Calculated properties

Within RPBE on r²SCAN+rVV10 geometries, isolated Ni atom on free-standing monolayer h-BN with a four-atom hole (one N and its 3 neighbours) passivated by one H on each of its 6 rim atoms (remark: not checked against measurements; a trap on the path costs more to leave) is found to have a penetration barrier through the sheet from the landing site of 0.30 eV. Within r²SCAN+rVV10, lone iron adatom on suspended monolayer 1H-MoSe2 with one oxygen dopant replacing an Se atom of the upper face (remark: not checked against measurements; assumes that the spin changes freely) is found to have an out-of-plane diffusion barrier across the sheet from the top side, from the landing site of 1.28 eV and a ΔE‡ for upward passage through the sheet, relative to the landing site on the lower face of 1.05 eV.